Calculated properties

MgSc2ZrO in P2/m was studied in r2SCAN, where its density of states within about 0.4 eV of the Fermi level equals 0.617 states/eV per atom.
Within r2SCAN+SOC, a neutral Ta vacancy (next to 7 Pt, 1 Rh and 4 Ta) in Ta6RhPt5 in Immm (36-atom cell, from the pure elements) (remark: doubtful: it includes the strain energy of another functional's geometry) is found to have a formation energy of 2.4 eV.
AgGeTaO5 in C2/c was studied in HSE12, where its computed widest gap near the Fermi level equals 4.477 eV and its computed gap between filled and empty levels equals 4.477 eV.
Within rVV10, a 2D sheet of TaMo2S6 in Cm (1 layer) is found to have a cleavage energy of 0.5 J/m2.
Within r2SCAN+D3(BJ), Br substituting for O in zircon-type LuVO4 in I41/amd (1 in 24) is found to have a net spin moment of the cell of 1 μB and a largest spin moment on one atom of 0.742 μB.
Within DSH, a substitutional sulfur impurity at the oxygen site (S_O) in Sr2OBr2 in Ibam (1 in 6) is found to have a computed widest gap near the Fermi level of 5.357 eV and a computed gap between filled and empty levels of 5.357 eV.
Within HISS, a substitutional tin impurity at the gallium site (Sn_Ga) in YPd8Ga4 in C2/m (1 in 8) is found to have a density of states within about 0.4 eV of the Fermi level of 0.317 states/eV per atom.
Ga2GeO in Fdd2 was studied in r2SCAN, where its density of states within about 0.4 eV of the Fermi level equals 0.100 states/eV per atom.
A neutral zinc-on-niobium antisite defect (Zn_Nb) in TiNbPdZn in P4mm (32-atom cell, from the pure elements) was studied in PET-OMAD-S (machine-learned potential), where its formation energy equals -0.1 eV.
Within PBEsol+DMFT, RuZn4 in I4/m is found to have a largest lasting moment of a d shell in the paramagnet of 0.167 μB, a largest instantaneous moment of a d shell of 1.334 μB and a mass enhancement of the quasiparticles of 1.190.
Within SevenNet-0 (machine-learned potential), the (001) surface of Na2ThAg2Se4 in C2/m (6.9 Å film) is found to have a surface energy of 0.2 J/m2.
P substituting for N in Ti4AlCN2 in P63/mmc (25% P) was studied in LDA, where its density of states within about 0.4 eV of the Fermi level equals 0.444 states/eV per atom.